First-principles data

| Formula | Space group | Case | Theory | Result |
|---|---|---|---|---|
| Ga4Se3S | P3m1 | - | DFT-LDA | single-crystal elastic constant C33 35.62 GPa; single-crystal elastic constant C44 8.28 GPa |
| beta-GaSe | P63/mmc | - | DFT-LDA | single-crystal elastic constant C33 50.76 GPa; single-crystal elastic constant C44 12.41 GPa; Poisson's ratio (Voigt–Reuss–Hill average) 0.261 |
| 3R-AgAlO2 | - | - | GGA-PBE | single-crystal elastic constant C33 442.1 GPa; single-crystal elastic constant C44 20.51 GPa; Poisson's ratio (Voigt–Reuss–Hill average) 0.325 |
| ilmenite-type MgSnO3 | #148 | - | DFT-LDA | single-crystal elastic constant C33 240.8 GPa; single-crystal elastic constant C44 77.16 GPa; Poisson's ratio (Voigt–Reuss–Hill average) 0.270; polycrystalline longitudinal sound velocity 6.875 km/s; isotropic aggregate V_S 3.861 km/s; Debye temperature from elastic constants 574.3 K |
| trigonal palladium platinum selenide (PdPtSe2) | #164 | - | GGA-PBE | single-crystal elastic constant C33 156.4 GPa; single-crystal elastic constant C44 5.63 GPa; Poisson's ratio (Voigt–Reuss–Hill average) 0.458; polycrystalline longitudinal sound velocity 3.570 km/s; isotropic aggregate V_S 0.994 km/s; Debye temperature from elastic constants 126.1 K |
| rhombohedral As2Te2Se | #160 | - | PBE+D3(BJ) | single-crystal elastic constant C33 61.17 GPa; single-crystal elastic constant C44 47.21 GPa; Poisson's ratio (Voigt–Reuss–Hill average) 0.249; polycrystalline longitudinal sound velocity 3.811 km/s; isotropic aggregate V_S 2.204 km/s; Debye temperature from elastic constants 248.5 K |
| tetragonal Mg2SSe | #115 | - | GGA-PBE | single-crystal elastic constant C33 63.06 GPa; single-crystal elastic constant C44 26.21 GPa; Poisson's ratio (Voigt–Reuss–Hill average) 0.340; polycrystalline longitudinal sound velocity 5.284 km/s; isotropic aggregate V_S 2.599 km/s; Debye temperature from elastic constants 297.6 K |
| K4HI3 | P4/mmm | - | PBE+D3 | single-crystal elastic constant C33 31.74 GPa; single-crystal elastic constant C44 3.29 GPa |
| rhombohedral gallium aluminum oxide (GaAlO3) | #155 | on the lattice of InAlO3 | GGA-PBE | single-crystal elastic constant C33 254.3 GPa; single-crystal elastic constant C44 34.51 GPa; Poisson's ratio (Voigt–Reuss–Hill average) 0.286; polycrystalline longitudinal sound velocity 6.290 km/s; isotropic aggregate V_S 3.446 km/s; Debye temperature from elastic constants 515.9 K |
| trigonal HfSSe | #156 | - | rev-vdW-DF2 | single-crystal elastic constant C33 39.46 GPa; single-crystal elastic constant C44 11.54 GPa; Poisson's ratio (Voigt–Reuss–Hill average) 0.213 |
| hexagonal sodium niobium oxide (NaNbO2) | #194 | - | optB88-vdW | single-crystal elastic constant C33 257.1 GPa; single-crystal elastic constant C44 83.65 GPa |
| trigonal copper scandium aluminum oxide (Cu2ScAlO4) | #164 | - | GGA-PBEsol | single-crystal elastic constant C33 476.5 GPa; single-crystal elastic constant C44 25.90 GPa |